Simulation summary

Q: What does r²SCAN give for Mg2NiAuN (space group P4/mmm)?
A: The shear modulus is 61.0 GPa, the elastic modulus is 156 GPa, the negative ratio of transverse to axial strain is 0.28, the mass per unit volume is 7.71 g/cm³, the bulk modulus of elasticity is 111 GPa and the universal elastic anisotropy index is 0.30.

Task: estimate the r²SCAN result for NiRu3As6P2 (space group P2/m).
Answer: shear modulus 105 GPa, elastic modulus 257 GPa, negative ratio of transverse to axial strain 0.23, mass per unit volume 7.51 g/cm³, bulk modulus of elasticity 154 GPa and universal elastic anisotropy index 0.56

Q: What does r²SCAN give for TiNiSi-type SnPtLa (space group No. 62)?
A: The shear modulus is 37.0 GPa, the elastic modulus is 98.7 GPa, the negative ratio of transverse to axial strain is 0.33, the mass per unit volume is 10.4 g/cm³, the bulk modulus of elasticity is 98.1 GPa and the universal elastic anisotropy index is 0.31.

Task: estimate the r²SCAN result for NiYP (space group No. 194).
Answer: shear modulus 67.3 GPa, elastic modulus 173 GPa, negative ratio of transverse to axial strain 0.28, mass per unit volume 5.87 g/cm³, bulk modulus of elasticity 128 GPa and universal elastic anisotropy index 0.23

Q: What does r²SCAN give for LaCu4In (space group F-43m)?
A: The shear modulus is 40.2 GPa, the elastic modulus is 106 GPa, the negative ratio of transverse to axial strain is 0.32, the mass per unit volume is 8.45 g/cm³, the bulk modulus of elasticity is 100 GPa and the universal elastic anisotropy index is 0.23.

Q: What does r²SCAN give for Ti3HfC2 (space group No. 164)?
A: The shear modulus is 51.2 GPa, the elastic modulus is 137 GPa, the negative ratio of transverse to axial strain is 0.34, the mass per unit volume is 6.79 g/cm³, the bulk modulus of elasticity is 141 GPa and the universal elastic anisotropy index is 24.

Task: estimate the r²SCAN result for MgTi2FeIr2Al2 (space group P-4m2).
Answer: shear modulus 84.6 GPa, elastic modulus 216 GPa, negative ratio of transverse to axial strain 0.28, mass per unit volume 8.86 g/cm³, bulk modulus of elasticity 163 GPa and universal elastic anisotropy index 1.2

Task: estimate the r2SCAN+rVV10 result for In3AlSb4 (space group I-42m).
Answer: shear modulus 24.6 GPa, elastic modulus 63.3 GPa, negative ratio of transverse to axial strain 0.28, mass per unit volume 5.38 g/cm³, bulk modulus of elasticity 48.9 GPa and universal elastic anisotropy index 0.57